First-principles data

DFT-r2SCAN run on Cu2Fe (space group Fmmm, #69) (remark: not the ground state) finished: density of states within about 0.4 eV of the Fermi level = 0.774 states/eV per atom, largest spin moment on one atom = 2.727 μB
DFT-r2SCAN run on Al5Ga3N7Sb (space group P3m1, #156) finished: energy of formation = -1.12 eV/atom
DFT-r2SCAN run on PtCoO4 (space group I41md, #109), FM state (remark: doubtful) finished: net moment = 0.40 μB/atom
DFT-PBEsol run on AgNiCo2 (space group P21/m, #11) finished: net moment = 0.97 μB/atom
WC run on SnMn3 (space group Fm-3m, #225), uniaxially strained by -4.5% along [001] (remark: not the ground state; doubtful) finished: net moment = 0.26 μB/atom
LAK run on Zr2WSi2 (space group P4/mbm), +2.4% biaxial strain in the (001) plane, other dimensions held finished: reflectance at 589 nm = 49.86 %, refractive index at 589 nm = 3.396, extinction coefficient at 589 nm = 2.787, refractive index at 193 nm = 2.322, extinction coefficient at 193 nm = 2.356
HISS run on Zn2Au2LaCd (space group C2/m, #12), in the MgLaAu2Zn2 lattice finished: density of states within about 0.2 eV of the Fermi level = 0.419 states/eV per atom
SevenNet-0 (machine-learned potential) run on Al3CuNiPdY3 (space group P-6, #174) finished: elastic constant C44 = 22.24 GPa, Poisson's ratio (Hill average) = 0.410, longitudinal speed of sound in a polycrystal = 4.465 km/s, transverse speed of sound in a polycrystal = 1.744 km/s, elastic Debye temperature = 219.2 K
DFT (LDA) run on Zr3Sr4O10 (space group I4/mmm, #139), uniaxially strained by +1% along [100] finished: calculated band gap = 3.07 eV
MACE-MPA-0 (machine-learned potential) run on Zr3B2 (space group P4/mbm) finished: volume = 15.2 Å³/atom
MACE-MPA-0 (machine-learned potential) run on HfBaN2O8 (space group P-3, #147) finished: volume = 12.9 Å³/atom
DFT-PBEsol run on Hg3BeS4 (space group P-43m, #215), 1 GPa finished: calculated smallest direct gap = 0.652 eV